DFT (PBE) run on Ag2MgSiO4 [P-3m1] finished: theoretical band gap = 0.0 eV
DFT (r2SCAN) run on MoNbTe4, two-dimensional (2D) nanosheet, biaxial strain ε_∥ = +1% (remark: doubtful) finished: density of states within about 0.2 eV of the Fermi level = 0.357 states/eV per atom
DFT (LDA) run on GaBiTe3, two-dimensional (2D) nanosheet (remark: doubtful) finished: electron affinity = 5.0 eV
DFT (PBEsol) run on Nb3Ti2CN4 [Immm], +1.2% equibiaxial strain in (010) finished: lattice constant a = 3.085 Å, lattice constant b = 4.300 Å, lattice constant c = 15.59 Å, density = 7.109 g/cm³, mean distance to the nearest neighbour = 2.150 Å, shortest distance from N to its first shell of neighbours = 2.152 Å
hybrid DFT (HSE06) run on WMoS3Se [P3m1] finished: theoretical smallest direct gap = 1.626 eV
GW (G0W0 from PBE) run on AlSb [F-43m], +2.4% biaxial strain in the (111) plane finished: theoretical smallest direct gap = 1.751 eV [observed: unstrained AlSb (F-43m): smallest direct gap 2.3 eV (300 K)]
PW91 run on PbGeSSe [Pmc2_1], under biaxial strain of -1.5% in the (010) plane, other dimensions fixed finished: hole mass (harmonic mean over directions) = 0.996 m_e
PET-MAD-S 1.6+D3(BJ) (machine-learned potential) run on ordered AlP0.8Sb0.1As0.1 [Pm] finished: volume = 21 Å³ per atom
vdW-DF-cx run on Nb2PbSrO6 [P4/mmm] finished: density of states within about 0.2 eV of the Fermi level = 0.315 states/eV per atom
DFT (PBEsol) run on Ba5Bi3 [P63/mcm], +2% uniaxial strain along [1-100] finished: volume = 44 Å³ per atom
DFT (PBEsol) run on Ce3Tl [Pm-3m], +2% biaxial strain in the (001) plane finished: volume = 27 Å³ per atom
DFT (PBE) run on Hf3Se5S, sheet, +0.8% biaxial strain in its plane finished: mean electron mass = 0.37 electron masses
DFT (LDA) run on Li2ZrN2 [P-3m1], +3% uniaxial strain along [11-20], other dimensions held finished: theoretical band gap = 1.7 eV
DFT (PBE) run on BaMnGe [P4/nmm], -2.4% biaxial strain in the (001) plane finished: net moment = 0.0 μB per atom
DFT (LDA) run on Al2PCl [R-3m] finished: density of states within about 0.2 eV of the Fermi level = 0.406 states/eV per atom
DFT (PBE) run on rutile germanium dioxide [P4_2/mnm], under biaxial strain of +2.4% in the (001) plane, other dimensions fixed finished: mean distance to the nearest neighbour = 1.909 Å, shortest distance from O to its first shell of neighbours = 1.909 Å, longest distance from O to its first shell of neighbours = 2.012 Å